Relaxed structures from a DFT study of one He atom in amorphous As2Se3

They can include metastable forms, forms that only their symmetry keeps from distorting, and reference structures, such as a clean host or a free molecule. Many lattices were held, and may come from another functional. Learned potentials proposed many of the starting structures, and made any amorphous part.

A cell of the film with one added He (42 As, 1 He and 63 Se atoms), relaxed in r2SCAN+rVV10:
106
Lattice="14.635 -0.0197 0.0833 -0.0248 14.6683 -0.4297 0.09 -0.4382 14.8518" pbc="T T T"
Se 5.588 11.813 -0.24
As 1.982 4.791 -0.116
As 10.57 9.538 0.063
Se 4.025 5.934 0.529
Se 2.519 13.69 0.481
As 3.347 11.425 0.564
Se 11.928 11.444 0.563
Se 13.748 9.962 0.818
Se 7.514 0.44 1.067
As 6.989 10.492 1.256
As 9.156 13.421 1.262
As 10.364 1.856 1.773
Se 12.72 6.487 1.768
As 10.324 6.591 1.963
Se 12.448 3.055 2.097
Se 6.09 3.409 2.237
Se 0.989 7.877 2.265
Se 0.397 1.105 2.417
Se 10.141 8.982 2.383
As 13.346 8.607 2.791
Se 7.993 12.027 2.848
As 1.996 14.163 2.776
Se 0.604 12.176 2.912
As 7.111 1.447 3.248
Se 10.5 -0.016 3.328
Se 6.877 7.214 3.261
Se 2.846 3.172 3.496
Se 5.276 -0.085 3.577
As 2.19 9.263 3.87
As 4.902 4.234 4.182
Se 10.246 5.757 4.221
Se 14.355 4.776 4.4
As 12.608 3.119 4.487
As 13.857 0.956 4.595
As 7.837 5.547 4.707
Se 12.435 11.982 4.793
Se 3.103 7.303 4.949
As 7.628 8.843 4.913
As 0.151 12.087 5.264
As 4.129 0.867 5.465
As 1.58 3.827 5.49
Se 0.625 9.715 5.643
Se 5.687 10.021 5.657
Se 5.716 2.689 5.882
Se 11.093 8.748 6.072
Se 0.697 1.717 6.246
Se 9.333 11.868 6.225
Se 4.93 13.697 6.428
Se 8.387 0.595 6.542
As 9.653 2.697 6.533
Se 7.815 7.094 6.592
As 3.989 8.645 6.751
As 11.5 11.004 6.791
As 11.95 0.086 7.032
As 12.423 5.542 7.488
As 9.728 13.893 7.532
As 12.676 7.969 7.718
Se 5.188 6.914 7.951
Se 8.4 4.11 8.066
Se 11.317 2.156 8.163
Se 0.089 5.302 8.163
Se 3.464 13.523 8.261
Se 13.383 13.926 8.329
As 3.612 4.249 8.386
As 6.789 2.418 8.751
Se 5.598 10.908 8.88
As 7.572 9.532 9.144
Se 3.146 6.46 9.236
Se 11.396 6.72 9.314
As 7.232 13.863 9.363
Se 2.152 2.658 9.555
As 14.511 3.379 9.703
As 9.238 11.283 9.85
Se 5.457 4.066 9.941
As 4.954 0.208 10.076
Se 1.861 9.632 10.14
As 11.781 13.808 10.162
Se 8.012 1.376 10.545
As 12.557 10.335 10.58
Se 7.686 6.462 11.002
As 0.431 7.802 10.968
Se 4.961 11.283 11.119
Se 6.796 8.646 11.225
Se 10.327 9.778 11.349
Se 8.063 12.773 11.348
He 1.014 0.132 11.497
Se 12.436 1.199 11.649
Se 13.063 12.435 11.646
As 3.528 9.416 11.838
Se 14.414 4.27 11.986
Se 10.139 4.558 11.952
As 2.043 4.979 12.273
Se 4.352 -0.179 12.351
Se 13.469 9.029 12.361
As 4.004 2.194 12.612
As 9.079 6.509 12.934
Se 1.553 7.24 13.021
As 10.474 1.372 13.051
Se 2.285 10.899 13.298
As 5.587 5.121 13.45
Se 6.142 2.792 13.574
Se 11.094 3.555 13.869
Se 8.571 10.132 14.232
Se 2.612 2.031 14.572
Se 7.53 5.811 14.677
Se 11.47 0.139 14.85

A cell of the film with one added He (42 As, 1 He and 63 Se atoms), relaxed in r2SCAN+rVV10:
106
Lattice="14.635 -0.0197 0.0833 -0.0248 14.6683 -0.4297 0.09 -0.4382 14.8518" pbc="T T T"
Se 5.594 11.806 -0.246
As 1.997 4.814 -0.098
As 10.573 9.534 0.068
Se 4.045 5.958 0.531
Se 2.535 13.693 0.492
As 3.356 11.425 0.565
Se 11.931 11.442 0.56
Se 13.751 9.961 0.817
Se 7.523 0.455 1.069
As 6.996 10.492 1.255
As 9.158 13.428 1.26
As 10.38 1.859 1.766
Se 12.719 6.488 1.772
As 10.324 6.596 1.968
Se 12.466 3.05 2.096
Se 6.1 3.432 2.242
Se 0.991 7.879 2.265
Se 0.412 1.104 2.426
Se 10.145 8.988 2.392
As 13.347 8.607 2.792
Se 7.997 12.032 2.844
As 2.006 14.156 2.786
Se 0.607 12.174 2.908
As 7.124 1.469 3.248
Se 10.508 -0.013 3.323
Se 6.884 7.207 3.253
Se 2.852 3.186 3.498
Se 5.289 -0.065 3.573
As 2.19 9.259 3.875
As 4.906 4.249 4.189
Se 10.248 5.743 4.218
Se 14.356 4.781 4.408
As 12.616 3.116 4.486
As 13.874 0.958 4.605
As 7.839 5.54 4.706
Se 12.425 11.967 4.773
As 7.619 8.838 4.911
Se 3.093 7.294 4.955
As 0.138 12.084 5.256
As 4.134 0.879 5.459
As 1.586 3.838 5.495
Se 0.621 9.714 5.644
Se 5.675 10.01 5.659
Se 5.717 2.701 5.886
Se 11.086 8.734 6.061
Se 9.322 11.854 6.214
Se 0.708 1.727 6.255
Se 4.93 13.706 6.42
Se 8.377 0.588 6.532
As 9.649 2.687 6.522
Se 7.81 7.089 6.588
As 3.982 8.634 6.758
As 11.491 10.993 6.774
As 11.936 0.068 7.012
As 12.433 5.536 7.483
As 9.715 13.88 7.519
As 12.671 7.964 7.708
Se 5.184 6.903 7.955
Se 11.319 2.142 8.144
Se 8.406 4.104 8.06
Se 0.098 5.314 8.171
Se 3.459 13.539 8.25
Se 13.372 13.908 8.307
As 3.604 4.238 8.405
As 6.793 2.414 8.745
Se 5.579 10.91 8.876
As 7.552 9.532 9.138
Se 3.152 6.453 9.255
Se 11.395 6.713 9.305
As 7.222 13.86 9.363
Se 2.142 2.658 9.588
As 14.506 3.399 9.72
As 9.224 11.277 9.842
Se 5.462 4.058 9.943
As 4.949 0.22 10.066
Se 1.839 9.635 10.143
As 11.771 13.804 10.139
Se 8.015 1.371 10.539
As 12.535 10.316 10.564
Se 7.682 6.465 10.996
As 0.418 7.802 10.98
Se 4.933 11.296 11.11
Se 6.787 8.645 11.222
Se 10.307 9.764 11.338
Se 8.053 12.766 11.345
Se 12.454 1.184 11.633
Se 13.038 12.418 11.622
As 3.515 9.423 11.834
Se 10.137 4.551 11.935
Se 14.412 4.289 12.003
Se 4.314 -0.157 12.335
As 2.042 4.998 12.288
Se 13.449 9.03 12.36
As 4.003 2.22 12.62
He 0.852 -0.274 12.89
As 9.09 6.509 12.919
As 10.491 1.363 13.036
Se 1.544 7.257 13.036
Se 2.288 10.914 13.301
As 5.602 5.124 13.451
Se 6.151 2.794 13.577
Se 11.095 3.55 13.852
Se 8.577 10.127 14.23
Se 2.631 2.056 14.593
Se 7.55 5.813 14.67
Se 11.488 0.143 14.842

A cell of the film with one added He (42 As, 1 He and 63 Se atoms), relaxed in r2SCAN+rVV10:
106
Lattice="14.635 -0.0197 0.0833 -0.0248 14.6683 -0.4297 0.09 -0.4382 14.8518" pbc="T T T"
Se 5.608 11.724 -0.281
As 1.958 4.806 -0.107
As 10.584 9.494 0.055
Se 4.018 5.922 0.532
Se 2.661 13.74 0.524
As 3.376 11.435 0.577
Se 11.913 11.416 0.556
Se 13.752 9.956 0.818
Se 7.484 0.446 1.076
As 7.009 10.44 1.246
As 9.124 13.415 1.239
Se 12.724 6.465 1.738
As 10.355 1.847 1.753
As 10.331 6.557 1.966
Se 12.45 3.022 2.086
Se 0.997 7.866 2.244
Se 6.086 3.433 2.252
Se 0.445 1.113 2.431
Se 10.149 8.948 2.376
As 13.349 8.578 2.777
Se 7.985 12.003 2.826
As 2.034 14.165 2.801
Se 0.63 12.179 2.867
Se 10.483 -0.035 3.298
As 7.131 1.479 3.255
Se 6.891 7.199 3.261
Se 2.861 3.183 3.512
Se 5.317 -0.067 3.621
As 2.19 9.25 3.856
As 4.908 4.258 4.205
Se 10.264 5.745 4.233
Se 14.351 4.767 4.385
As 12.615 3.099 4.476
As 13.886 0.95 4.595
As 7.852 5.539 4.715
Se 12.431 11.991 4.745
Se 3.088 7.291 4.949
As 7.62 8.837 4.916
As 0.148 12.089 5.213
As 4.152 0.892 5.491
As 1.577 3.839 5.494
Se 0.61 9.717 5.611
Se 5.671 10.006 5.656
Se 5.736 2.72 5.903
Se 11.078 8.765 6.047
Se 9.334 11.893 6.204
Se 0.701 1.729 6.259
Se 4.938 13.707 6.435
Se 8.395 0.624 6.543
As 9.655 2.73 6.564
Se 7.814 7.09 6.596
As 3.975 8.632 6.753
As 11.503 11.024 6.752
As 11.94 0.108 7.013
As 12.423 5.555 7.463
As 9.728 13.908 7.526
As 12.662 7.983 7.692
Se 5.176 6.903 7.955
Se 8.402 4.125 8.112
Se 11.329 2.165 8.176
Se 0.087 5.337 8.154
Se 3.461 13.532 8.259
Se 13.396 13.935 8.284
As 3.597 4.235 8.41
As 6.789 2.426 8.771
Se 5.583 10.91 8.878
As 7.558 9.534 9.141
Se 3.14 6.455 9.246
Se 11.383 6.729 9.285
As 7.223 13.87 9.378
Se 2.118 2.665 9.584
As 14.488 3.425 9.705
As 9.23 11.286 9.836
Se 5.444 4.062 9.963
As 4.938 0.214 10.079
As 11.814 13.839 10.13
Se 1.866 9.64 10.151
As 12.552 10.321 10.539
Se 8.008 1.379 10.565
Se 7.675 6.47 11.013
As 0.433 7.813 10.978
Se 4.948 11.3 11.115
Se 6.787 8.655 11.226
Se 10.326 9.778 11.326
Se 8.066 12.767 11.35
Se 13.078 12.425 11.583
Se 12.539 1.184 11.662
Se 10.144 4.569 11.946
As 3.524 9.437 11.858
Se 14.39 4.326 11.984
Se 4.249 -0.177 12.329
As 2.027 5.003 12.288
Se 13.462 9.05 12.347
As 3.957 2.202 12.612
As 9.067 6.5 12.948
As 10.533 1.379 13.004
Se 1.547 7.265 13.038
Se 2.3 10.94 13.318
As 5.582 5.083 13.459
Se 6.098 2.746 13.597
Se 11.101 3.56 13.861
Se 8.587 10.078 14.219
He 14.288 13.085 14.468
Se 2.548 2.039 14.559
Se 7.533 5.756 14.685
Se 11.456 0.13 14.829

A cell of the film with one added He (42 As, 1 He and 63 Se atoms), relaxed in r2SCAN+rVV10:
106
Lattice="14.635 -0.0197 0.0833 -0.0248 14.6683 -0.4297 0.09 -0.4382 14.8518" pbc="T T T"
Se 5.59 12.073 -0.082
As 10.512 9.582 0.087
Se 2.366 13.607 0.441
Se 4.015 5.813 0.54
As 3.357 11.415 0.541
Se 11.908 11.473 0.544
Se 13.721 9.985 0.782
Se 7.61 0.501 1.063
As 6.957 10.652 1.342
As 9.237 13.48 1.289
As 10.43 1.92 1.744
Se 12.711 6.53 1.815
As 10.311 6.65 1.973
Se 12.516 3.111 2.084
Se 6.149 3.429 2.275
Se 0.983 7.927 2.269
Se 0.396 1.104 2.427
Se 10.135 9.035 2.422
As 13.341 8.67 2.788
As 1.964 14.114 2.753
Se 8.072 12.13 2.909
Se 0.539 12.16 2.938
Se 6.871 7.204 3.25
Se 10.578 0.075 3.331
As 7.117 1.429 3.261
Se 5.23 -0.06 3.464
Se 2.856 3.173 3.484
As 2.176 9.292 3.894
As 4.909 4.22 4.202
Se 10.225 5.734 4.198
Se 14.388 4.806 4.407
As 12.637 3.155 4.474
As 13.863 0.976 4.61
As 7.821 5.539 4.708
Se 12.396 11.977 4.824
As 7.618 8.839 4.896
Se 3.086 7.315 4.95
As 0.114 12.09 5.295
As 4.109 0.828 5.403
As 1.609 3.838 5.486
Se 5.682 10.016 5.644
Se 0.61 9.723 5.676
Se 5.69 2.634 5.876
Se 11.077 8.735 6.071
Se 0.711 1.739 6.252
Se 9.303 11.841 6.307
Se 4.946 13.663 6.348
As 9.664 2.67 6.537
Se 8.403 0.566 6.551
Se 7.813 7.103 6.585
As 3.995 8.641 6.755
As 11.482 10.981 6.82
As 11.945 0.057 7.033
As 12.439 5.539 7.461
As 9.732 13.887 7.573
As 12.676 7.962 7.702
Se 5.207 6.904 7.936
Se 8.392 4.087 8.046
Se 0.111 5.327 8.127
Se 11.33 2.136 8.169
Se 3.485 13.501 8.185
Se 13.408 13.896 8.305
As 3.631 4.247 8.383
As 6.792 2.396 8.754
Se 5.634 10.889 8.869
Se 3.16 6.454 9.232
As 7.617 9.534 9.167
Se 11.414 6.699 9.302
As 7.219 13.858 9.386
Se 2.151 2.655 9.529
As 14.518 3.404 9.659
Se 5.467 4.049 9.945
As 9.246 11.303 9.908
As 4.923 0.193 10.036
Se 1.789 9.637 10.094
As 11.856 13.825 10.178
Se 8.014 1.371 10.555
As 12.543 10.317 10.59
As 0.417 7.775 10.953
Se 7.697 6.446 11.052
Se 4.919 11.28 11.083
Se 6.827 8.637 11.24
Se 10.325 9.8 11.417
Se 8.021 12.774 11.383
Se 13.129 12.412 11.63
Se 12.611 1.184 11.664
As 3.516 9.384 11.725
Se 14.412 4.303 11.938
Se 10.234 4.623 11.972
Se 4.156 -0.229 12.255
As 2.045 4.976 12.26
Se 13.451 8.985 12.353
As 3.897 2.15 12.579
As 10.613 1.405 13.011
As 9.058 6.476 13.008
Se 1.562 7.238 13.005
Se 2.324 10.853 13.251
As 5.594 4.97 13.48
Se 6.036 2.62 13.598
Se 11.19 3.585 13.866
He 5.287 8.267 14.189
Se 8.509 10.191 14.292
Se 2.464 1.982 14.509
As 2.027 4.323 14.714
Se 7.568 5.569 14.709
Se 11.539 0.168 14.846

A cell of the film with one added He (42 As, 1 He and 63 Se atoms), relaxed in r2SCAN+rVV10:
106
Lattice="14.635 -0.0197 0.0833 -0.0248 14.6683 -0.4297 0.09 -0.4382 14.8518" pbc="T T T"
Se 5.521 11.928 -0.12
As 10.459 9.569 0.069
Se 4.11 5.934 0.377
Se 11.803 11.496 0.51
Se 2.391 13.651 0.47
As 3.284 11.416 0.614
Se 13.638 10.046 0.803
Se 7.5 0.457 1.042
As 9.158 13.461 1.239
As 6.937 10.57 1.32
As 10.35 1.918 1.685
Se 12.415 3.157 2.05
As 10.306 6.646 1.956
Se 12.713 6.601 1.954
Se 6.053 3.384 2.232
Se 0.292 1.109 2.372
Se 0.908 8.124 2.369
Se 10.028 9.027 2.397
He 2.506 5.775 2.764
As 1.904 14.187 2.759
As 13.253 8.808 2.853
Se 8.035 12.089 2.869
Se 0.513 12.207 2.945
Se 5.21 14.539 3.124
As 7.066 1.413 3.236
Se 10.497 0.076 3.275
Se 6.735 7.213 3.255
Se 2.822 2.937 3.483
As 2.129 9.417 4.03
As 4.806 4.134 4.165
Se 10.123 5.725 4.175
As 12.572 3.174 4.441
Se 14.389 4.754 4.395
As 13.731 0.958 4.533
As 7.719 5.545 4.686
Se 12.322 11.986 4.774
As 7.539 8.836 4.887
Se 2.967 7.424 5.122
As 0.022 12.221 5.288
As 1.572 3.691 5.45
As 4.114 0.785 5.479
Se 5.652 10.05 5.702
Se 0.577 9.899 5.806
Se 5.679 2.634 5.87
Se 11.059 8.697 6.028
Se 0.602 1.632 6.201
Se 9.257 11.792 6.304
Se 4.972 13.638 6.434
Se 8.387 0.529 6.517
As 9.659 2.628 6.494
Se 7.763 7.099 6.569
As 11.453 10.947 6.771
As 3.963 8.73 6.88
As 11.921 0.015 7.013
As 12.449 5.516 7.447
As 9.705 13.849 7.549
As 12.679 7.945 7.653
Se 8.39 4.062 7.99
Se 5.171 6.937 7.978
Se 11.313 2.1 8.141
Se 0.123 5.302 8.108
Se 3.488 13.479 8.255
Se 13.38 13.847 8.285
As 3.627 4.26 8.361
As 6.794 2.374 8.713
Se 5.627 10.906 8.949
As 7.604 9.528 9.162
Se 3.165 6.436 9.305
Se 11.433 6.7 9.277
As 7.231 13.838 9.376
Se 2.169 2.624 9.474
As 14.535 3.369 9.628
Se 5.479 4.04 9.898
As 9.264 11.275 9.895
As 4.946 0.182 10.075
Se 1.918 9.637 10.164
As 11.829 13.785 10.16
Se 8.032 1.362 10.51
As 12.551 10.294 10.582
Se 7.773 6.421 10.932
As 0.464 7.795 10.933
Se 6.846 8.582 11.224
Se 5.035 11.241 11.208
Se 10.335 9.773 11.41
Se 8.081 12.783 11.37
Se 12.583 1.156 11.623
Se 13.124 12.395 11.614
Se 14.44 4.244 11.918
Se 10.279 4.57 11.885
As 3.558 9.383 11.882
As 2.065 4.953 12.214
Se 4.254 -0.228 12.32
Se 13.486 8.98 12.344
As 3.976 2.154 12.586
As 9.147 6.473 12.875
As 10.591 1.398 12.973
Se 1.56 7.203 12.987
As 5.685 5.033 13.337
Se 2.264 10.836 13.327
Se 6.132 2.685 13.538
Se 11.198 3.572 13.816
Se 8.454 10.149 14.249
Se 2.605 2.026 14.56
Se 7.626 5.665 14.598
As 2.122 4.361 14.675
Se 11.485 0.152 14.816

A cell of the film with one added He (42 As, 1 He and 63 Se atoms), relaxed in r2SCAN+rVV10:
106
Lattice="14.635 -0.0197 0.0833 -0.0248 14.6683 -0.4297 0.09 -0.4382 14.8518" pbc="T T T"
Se 5.593 11.758 -0.245
As 2.028 4.824 -0.073
Se 7.478 6.298 -0.141
As 10.601 9.564 0.085
Se 2.584 13.746 0.512
Se 4.066 5.99 0.556
As 3.354 11.458 0.601
Se 11.943 11.476 0.606
Se 13.766 9.996 0.857
Se 7.466 0.438 1.103
As 7.002 10.464 1.271
As 9.112 13.422 1.291
As 10.319 1.857 1.781
Se 12.743 6.514 1.764
As 10.353 6.604 1.997
Se 12.402 3.068 2.101
Se 6.07 3.431 2.251
Se 1.014 7.91 2.284
Se 0.404 1.146 2.417
Se 10.165 8.997 2.4
As 13.366 8.621 2.816
As 2.013 14.224 2.796
Se 7.951 12.02 2.875
Se 0.632 12.225 2.92
Se 10.466 -0.005 3.342
As 7.107 1.484 3.274
Se 6.907 7.242 3.299
Se 2.849 3.205 3.524
Se 5.288 -0.056 3.65
As 2.212 9.3 3.889
As 4.904 4.274 4.201
Se 10.293 5.819 4.272
Se 14.336 4.785 4.401
As 12.589 3.127 4.491
As 13.848 0.973 4.582
As 7.883 5.58 4.742
Se 12.456 12.02 4.807
Se 3.116 7.339 4.974
As 7.656 8.87 4.953
As 0.173 12.136 5.27
As 4.138 0.923 5.521
As 1.559 3.846 5.507
Se 0.644 9.763 5.655
Se 5.712 10.047 5.692
Se 5.736 2.745 5.907
Se 11.113 8.796 6.119
Se 0.68 1.728 6.245
Se 9.358 11.914 6.234
Se 4.924 13.737 6.465
Se 8.394 0.638 6.565
As 9.654 2.744 6.556
Se 7.835 7.116 6.631
As 4.002 8.68 6.778
As 11.525 11.06 6.816
As 11.961 0.135 7.039
As 12.42 5.583 7.533
As 9.745 13.937 7.544
As 12.705 8.009 7.752
Se 5.184 6.94 7.983
Se 8.41 4.148 8.105
Se 11.328 2.201 8.174
Se 0.089 5.318 8.187
Se 3.471 13.558 8.309
Se 13.4 13.981 8.335
As 3.612 4.261 8.417
As 6.795 2.456 8.776
Se 5.613 10.942 8.915
As 7.585 9.56 9.171
Se 3.14 6.479 9.252
Se 11.428 6.778 9.365
As 7.248 13.894 9.382
Se 2.15 2.677 9.597
As 14.515 3.412 9.75
As 9.263 11.309 9.861
Se 5.463 4.105 9.967
As 4.971 0.242 10.106
Se 1.91 9.641 10.176
As 11.796 13.829 10.163
Se 8.024 1.409 10.563
As 12.597 10.372 10.601
Se 7.715 6.494 11.032
As 0.46 7.83 11.011
Se 4.988 11.315 11.158
Se 6.817 8.676 11.254
Se 10.365 9.826 11.374
Se 8.096 12.806 11.36
Se 12.418 1.229 11.649
Se 13.109 12.483 11.646
As 3.558 9.448 11.896
Se 14.431 4.32 12.027
Se 10.167 4.586 11.985
As 2.068 5.008 12.314
Se 4.355 -0.135 12.378
Se 13.506 9.079 12.393
As 4.056 2.243 12.651
As 9.114 6.546 12.961
As 10.455 1.391 13.057
Se 1.579 7.271 13.065
Se 2.293 10.931 13.337
As 5.631 5.164 13.479
Se 6.208 2.839 13.59
Se 11.091 3.562 13.906
He 14.216 1.524 14.242
Se 8.595 10.143 14.256
Se 2.713 2.078 14.636
Se 11.388 0.109 14.857
